Computed values

At the transition-state theory on rev-vdW-DF2//r2SCAN+rVV10 level, the reaction [C2H3O2]* + Ru(tmm)(CO)3 → [C2H3O2]Ru(tmm)(CO)2* + CO (Ru(tmm)(CO)3 = tricarbonyl(trimethylenemethane)ruthenium) at a full inhibitor layer of acetic acid (bound by AcOH + OH* → C2H3O2* + H2O; 4.5 per nm²) on hydroxylated m-ZrO2(-111) with 4.5 bridging OH/nm² (1.33 nm² surface unit cell, gas-phase pressure of 10 Pa) (remark: not checked against measurements; with estimated vibrations) shows an Arrhenius activation energy for reaction from the adsorbed state (250 °C) of 2.17 eV, a log10 of the first-order rate constant for reaction of the adsorbed species, in s⁻¹, at 250 °C of -7.8, a log10(k_rev/s⁻¹) at 250 °C of 9.8, an activation energy from the local Arrhenius slope for gaseous product desorption at 250 °C of 0.31 eV, a log10(k_des/s⁻¹) of the gaseous product at 250 °C of 11.2 and a base-10 logarithm of the reactive sticking coefficient, 250 °C of -20.4.

According to LAK ΔSCF on r2SCAN geometries, an In atom (with a share of the trapped electrons; neighbours O at 2.05, 2.10 and 2.24 Å; nearest metal Ga at 2.62 Å; 2.09 Å from the defect) at an O vacancy holding one H (charge -1; as H on metal; the missing O was bonded to 2 In, 1 Ga and 1 Zn; nearest metals Ga at 2.1 Å, In at 2.1 Å, Zn at 2.4 Å, In at 2.5 Å and In at 3.6 Å) in amorphous In-Ga-Zn oxide (In:Ga:Zn = 3:2:1) (remark: not checked against measurements; a learned potential made the glass; metals trap two of the electrons, and in HSE06 such forms are almost never as stable as charge +1; includes a lasting rearrangement of the glass; without the cell's charged background, about 0.2 eV higher per unit of positive charge) has a XPS chemical shift ΔEb of the In 3d level relative to its mean in the defect-free film of -0.09 eV.

At the rev-vdW-DF2//r2SCAN+rVV10 level, initially bare (110)-oriented rutile TiO2 after replacement of 1.7 × 10¹⁴ O atoms/cm² with 2 Br per atom removed (1.15 nm² supercell) (remark: a rebuilt layer, which a real surface needn't reach; sensitive to the slab's thickness) shows a vacuum potential energy step change from the unmodified surface, relative to the deep-slab potential of 0.50 eV.

At the ωB97M-V//ωB97X-D3(BJ) level, the gas-phase reaction WCl4⁻ → WCl3⁻ + Cl (remark: not checked against measurements) shows a dissociation energy at 0 K of 4.25 eV.

At the transition-state theory with Eckart tunneling on ωB97M-V//ωB97X-D3(BJ) level, the gas-phase reaction C6H5NH2 + SiCl(OSiH3)3 → HCl + Si(OSiH3)3(NHC6H5) (second reactant: a molecular model of a chloride; surface modeled: silica) (remark: not checked against measurements) shows a decadic logarithm of the fraction of reactive collisions in the infinite-pressure limit at 100 °C of -14.0, a decadic logarithm of the fraction of reactive collisions in the infinite-pressure limit at 200 °C of -12.8, a decadic logarithm of the fraction of reactive collisions in the infinite-pressure limit at 300 °C of -12.0 and a decadic logarithm of the fraction of reactive collisions in the infinite-pressure limit at 400 °C of -11.4.

At the PBEsol level, cluster of 5 Ta atoms on Ti(0001) (lowest-energy 2D structure, lying flat) (remark: the program warned about an electronic state; the slab's magnetism may be an artefact) shows a shortest Ta-Ta distance in the cluster of 2.67 Å, a minimum distance to surface Ti atoms of 2.55 Å, a cluster-projected net spin moment, Hirshfeld scheme of 0.0 μ_B and an adhesion energy from a single-point free-cluster reference at the supported geometry (positive if bound) of 21.33 eV.

According to r2SCAN-D4//ωB97X-D3(BJ), gaseous Ru(CO)2(PMe3) (name: dicarbonyl(trimethylphosphine)ruthenium) has a S–T gap E_triplet − E_singlet (without ZPVE) of 0.25 eV.

At the r2SCAN+rVV10//rev-vdW-DF2 level, an adlayer of PhMe on Mo(110) (supercell area of 1.75 nm²) (remark: not checked against measurements) shows a mean adsorption energy (per adsorbate, negative for favorable adsorption) at a surface density of 0.6 nm⁻² of -2.94 eV, a mean adsorption energy (per adsorbate, negative for favorable adsorption) at a surface density of 1.1 nm⁻² of -2.92 eV, a mean adsorption energy (per adsorbate, negative for favorable adsorption) at a surface density of 1.7 nm⁻² of -2.83 eV and a mean adsorption energy (per adsorbate, negative for favorable adsorption) at a surface density of 2.3 nm⁻² of -2.69 eV.

At the r2SCAN level, an In atom (bonded to 5 O; to 4 O without the defect; 3.99 Å from the defect) at an O vacancy holding one H (charge -1; as H on metal; the missing O was bonded to 3 In and 1 Zn; nearest metals Zn at 1.7 Å, In at 2.1 Å, In at 2.4 Å, In at 2.5 Å and In at 3.5 Å) in amorphous In-Ga-Zn oxide (In:Ga:Zn = 3:1:2) (remark: not checked against measurements; a learned potential made the glass; it may ionize in a larger cell; metals trap two of the electrons, and in HSE06 such forms are almost never as stable as charge +1; without the cell's charged background, about 0.2 eV higher per unit of positive charge; with the core hole its sign may differ) shows an initial-state indium 1s core-electron binding energy minus its mean value in the film without defects of 0.12 eV and an initial-state In 1s core-level binding energy shift relative to the same atom in the defect-free structure of -0.05 eV.

According to PBEsol ΔSCF on r2SCAN+rVV10 geometries, a Cl atom (in Cl3Ti; bonded to Ti, and to Ru of the surface; one of 2 alike) of the adsorbed product of the step TiCl4 → TiCl3* + Cl* on adsorbate-free Ru (0001) facet (surface coverage 0.99 nm⁻²) (remark: not checked against measurements; the product may have lower forms) has a Cl 2p3/2 binding energy shift relative to Cl bonded to Ti in gas-phase TiCl4 (work function of the adsorbate-free surface added) of -2.11 eV.

According to B2GP-PLYP-D3(BJ)//ωB97X-D3(BJ), the gas-phase DEA reaction C2F6 + e⁻ → C2F5⁻ + F (parent molecule: hexafluoroethane) (remark: not checked against measurements) has a 0 K thermochemical threshold energy of 3.44 eV.

According to transition-state theory on rev-vdW-DF2//r2SCAN+rVV10 (no better than guessing on published processes), the initial uptake of MoO2Cl2 after the inhibitor (dimethylamino)trimethylsilane (100 Pa; a full layer wherever it stays) on bare Mo(110) versus amorphous Si2N2O with 1.7 NH2, 3.4 OH and 3.4 NH per nm² (precursor at 10 Pa) (remark: this method missed its lab check on sticking probabilities; first steps on ideal surfaces, not a film's selectivity; one patch of a glass that a learned potential made; the slab has a lower form; this approach missed its lab check on selectivity; uptake on Mo(110) may be too high) has a log10[uptake rate on Mo(110) / uptake rate on Si2N2O] at 250 °C of 16.3, a log10[uptake rate on Mo(110) / uptake rate on Si2N2O] at 400 °C of 13.9 and a log10[uptake rate on Mo(110) / uptake rate on Si2N2O] at 550 °C of 12.3.

At the transition-state theory on rev-vdW-DF2//r2SCAN+rVV10 level, tricarbonyl(cycloheptatriene)molybdenum adsorbed on a full inhibitor layer of bis(dimethylamino)dimethylsilane (bound by SiMe2(NMe2)2 → SiC4H12N* + C2H6N*; 1.3 per nm²), less one molecule per cell, on bare (110) face of tungsten (surface cell area 1.48 nm²) (remark: not checked against measurements; the adsorbed molecule has taken so much charge that it has all but reacted; with estimated vibrations) shows an Arrhenius activation energy of molecular desorption at 250 °C of 4.84 eV, a base-10 logarithm of the rate constant for desorption of the intact molecule in s⁻¹ at 150 °C of -36.0, a base-10 logarithm of the rate constant for desorption of the intact molecule in s⁻¹ at 250 °C of -25.0 and a base-10 logarithm of the rate constant for desorption of the intact molecule in s⁻¹ at 350 °C of -17.5.

At the r2SCAN+rVV10 level, HfBr4 on clean RuO2(110) (associative (non-dissociative) adsorption at 0.85 nm⁻²) (remark: this method missed its lab check; partly dissociated, with a bond stretched by over 18%; the slab's magnetism is unchecked; the slab's magnetism is probably much exaggerated; at best metastable, as a reacted form is lower in r2SCAN+rVV10) shows an adsorption energy (negative if bound) of -3.36 eV.

According to r2SCAN+rVV10, the removal of one surface atom as TiF(g) on clean TiN(100) surface after uptake of 16.8 F atoms/nm² (0.71 nm² supercell) (remark: not checked against measurements; a rebuilt layer, which a real surface needn't reach; an upper bound; the slab may be too thin) has an energy cost of removal at the easiest site found, with any ligands abstracted from the surface of 7.53 eV.

At the transition-state theory on HSE06//r2SCAN+rVV10 with r2SCAN+rVV10's prefactor level, a single Ti atom adsorbed on clean GaN(10-10) (remark: the same calculation in r2SCAN+rVV10 missed its lab check on barriers; the adatom is metastable, as it's lower once it enters or rearranges the surface; assumes that the spin changes freely along the path) shows a Γ_hop per path in the second easiest direction at 25 °C of 1.1e-30 s⁻¹, a Γ_hop per path in the second easiest direction at 100 °C of 5.7e-22 s⁻¹, a Γ_hop per path in the second easiest direction at 250 °C of 4.9e-12 s⁻¹ and a Γ_hop per path in the second easiest direction at 400 °C of 1.6e-06 s⁻¹.

At the LAK on r2SCAN geometries level, P-4m2 Si3Ge doped with 1.5×10²¹ cm⁻³ As (12.5% of the Ge sites) (atomically ordered alloy, neutral dopants on a regular lattice, r2SCAN cell of the dopant-free crystal, SOC off) (remark: not checked against measurements) shows a carrier group velocity at the Fermi surface divided by that of the pristine host band, corrected for the array's zone folding of 1, a retained spectral weight (unfolded band, Fermi surface) of 93 %, an As character of the band at the Fermi surface of 8.3 % and a replaced-atom character of the undoped band at the Fermi surface of 4.4 %.

According to r2SCAN+rVV10, bis(ethylbenzene)molybdenum adsorbed on a full inhibitor layer of acetic acid (bound by AcOH + NH2* → C2H3O2* + NH3; 4.3 per nm²), less one molecule per cell, on amorphous Si3N4 with 4.3 NH2 and 4.3 NH per nm² (1.16 nm² cell) (remark: one patch of a glass that a learned potential made; the slab has a lower form) has a closest-contact distance r_min from adsorbate H to inhibitor H of 2.16 Å, a vertical position of the precursor's Mo atom relative to the topmost non-hydrogen atom of the unperturbed layer, positive above of 1.5 Å and a q_Bader of the adsorbed molecule of 0.04 e.

According to PBE0-D3(BJ), the gas-phase reaction Ga(thd) → Ga + thd (thd: 2,2,6,6-tetramethyl-3,5-heptanedionato) has a R(Ga-O_LG) in the reactant, LG = leaving group of 2.022 Å, a total Wiberg-Mayer bond order to the dissociating ligand of 1.02, an atoms-in-molecules (AIM) charge on the leaving ligand in the reactant of -0.74 e and a vertical bond dissociation energy, electronic energy only of 480 kJ mol⁻¹.

According to r2SCAN, Ru on W's site in WO3 in P21/c (remark: the spin is unsure) has a m_loc(Ru), q = 0, PAW-sphere projection of 1.12 μ_B, a m_loc(Ru), q = -1, PAW-sphere projection of 1.73 μ_B and a m_loc(Ru), q = -2, PAW-sphere projection of 1.27 μ_B.

At the HSE06-D3(BJ) on r2SCAN+rVV10 geometries level, the SnS2/SnS2 bilayer in AbC CbA registry with the top layer rotated in plane by 180° (stacking written from the bottom layer up, anion sites capitalized) (remark: not checked against measurements; sensitive to the layer spacing, which this method didn't relax) shows a total energy minus that of the AbC AcB-stacked structure of 111.33 meV per unit cell.

According to dielectric-dependent range-separated hybrid r2SCAN, free-standing 2H-WSe2 monolayer with an O interstitial inside the layer (remark: a charge is only barely stable) has a stable charge state at midgap Fermi level of 0.00 e, a maximum stable defect charge q_max of 0.00 e and a smallest stable q (signed) of -1 e.

At the r2SCAN+rVV10 level, ferroelectric Pca21-phase Hf0.25Zr0.75O2 with uncompensated V_O (1.56% of O sites) (0 GPa, Zr24Hf8O63 quasirandom supercell, single configuration) shows a density ρ of 7.137 g/cm^3 and an effective frequency of the polar phonons of 311 cm-1.

According to r2SCAN + harmonic transition-state theory, an O vacancy near the interface of orthorhombic Hf0.5Zr0.5O2(100) on amorphous SiO2 (5.9 Å into the orthorhombic Hf0.5Zr0.5O2 from interface 1, total charge +1, reaction: H in the O vacancy → the vacancy + H on a nearby anion) (remark: one path at one site in one model; only H's modes are counted, with one too many at the saddle; no tunnelling; not checked against measurements) has a forward kinetic isotope effect, kH/kD, at 125 °C of 0.8 and a forward kinetic isotope effect, kH/kD, at 400 °C of 0.9.